{"compound": "Ca₆ZrSi₄", "space_group": "P4̄3m", "method": "diffusion Monte Carlo on cohesion (with LDA's fixed nodes, against r2SCAN)", "DMC correction to E_coh [eV per atom]": -0.24}
{"compound": "Co₇Ge", "space_group": "Cmcm", "system": "double counting: fixed, bands: r2scan, kelvin: 600", "method": "r2SCAN+DMFT at 600 K with a fixed double counting", "percentage of magnetic-ion-derived states at the poorer edge of the DMFT gap E_g, reported as 0 if E_g is zero or set by a wide band [%]": 0.00}
{"compound": "TiSi₃", "space_group": "Cmcm", "method": "r²SCAN", "volumetric mass density [g/cm^3]": 3.42, "energy above the lowest-energy combination of other phases [meV atom⁻¹]": 222, "atomisation energy per atom [eV per atom]": 4.86, "density of states at the Fermi level [per eV per atom]": 0.34}
{"compound": "YVGe", "space_group": "I4/mmm", "method": "r²SCAN", "shear modulus [GPa]": 62, "Young's modulus of elasticity [GPa]": 151}
{"compound": "Mo₂O₃", "space_group": "P2₁/m", "system": "(102̄) surface", "method": "r²SCAN", "surface energy σ [J m⁻²]": 1.37}
{"compound": "Cs₃Ba₂Mg₃I₁₃", "space_group": "P6₃/m", "method": "r²SCAN", "ΔH_f [eV per atom]": -1.62}
{"compound": "CoC", "space_group": "P3̄m1", "method": "r2SCAN+rVV10", "energy above the lowest-energy combination of other phases [meV atom⁻¹]": 181, "atomisation energy per atom [eV per atom]": 6.17, "density of states at the Fermi level [per eV per atom]": 0.38}
{"compound": "HfNiH₃", "space_group": "Cmcm", "method": "r²SCAN", "shear modulus [GPa]": 76, "Young's modulus of elasticity [GPa]": 198}